Within HSE06, Ir2Mo [No. 62] is found to have a density of states within about 0.4 eV of the Fermi level of 0.366 states/eV per atom. Within r2SCAN, a substitutional lithium impurity at the aluminum site (site 2 of 2) in D022 vanadium trialuminide (substituted fraction x = 1/27) (remark: doubtful: the average over energy may be far from the value at the Fermi level itself, and can even change the other way) is found to have a density of states within about 0.4 eV of the Fermi level of 0.341 states/eV per atom. Li2Tl [Cmcm] was studied in r2SCAN, where its density of states within about 0.4 eV of the Fermi level equals 0.279 states/eV per atom. Ta8Nb [No. 139] was studied in r2SCAN, where its density of states within about 0.4 eV of the Fermi level equals 1.293 states/eV per atom. Within OFR2, a neutral missing lanthanum atom (next to 3 Bi and 3 Te) in Bi3La8Te4Se [No. 166] (32-atom simulation cell) is found to have a density of states within about 0.4 eV of the Fermi level of 0.504 states/eV per atom. Zn5Cu6Ge [No. 10] was studied in PBEsol, where its density of states within about 0.4 eV of the Fermi level equals 0.263 states/eV per atom, its shear modulus (Hill average) equals 46.59 GPa, its Young's modulus (Hill average) equals 125.1 GPa, its Poisson's ratio (Hill average) equals 0.343, its longitudinal speed of sound in a polycrystal equals 4.748 km/s and its transverse speed of sound in a polycrystal equals 2.322 km/s. Within r2SCAN, AgNiTe2 [R-3m] is found to have a density of states within about 0.4 eV of the Fermi level of 0.535 states/eV per atom. Within HSE06, a neutral missing boron atom in tetraberyllium boride [No. 129] (40-atom simulation cell) is found to have a density of states within about 0.4 eV of the Fermi level of 0.108 states/eV per atom. A substitutional rhodium impurity at the nickel site in nickel(II) aluminate [No. 141] (substituted fraction x = 1/4) was studied in PBEsol (remark: doubtful), where its density of states within about 0.4 eV of the Fermi level equals 0.465 states/eV per atom, its spin polarisation near the Fermi level equals -70.29 %, its net spin moment of the cell equals 8.923 μB and its largest spin moment on one atom equals 1.836 μB. Within r2SCAN+SOC, a neutral tantalum-on-tin antisite defect in SnTa3 [No. 123] (32-atom simulation cell) is found to have a density of states within about 0.4 eV of the Fermi level of 0.647 states/eV per atom. A neutral zirconium-on-platinum antisite defect (next to 4 Mg and 4 Zr) in Pt3ZrMg2 [No. 164] (36-atom simulation cell) was studied in vdW-DF-C09, where its density of states within about 0.4 eV of the Fermi level equals 0.585 states/eV per atom. A substitutional tin impurity at the antimony site in Zr5Sb3As [No. 193] (substituted fraction x = 1/12) was studied in LDA, where its density of states within about 0.4 eV of the Fermi level equals 0.559 states/eV per atom.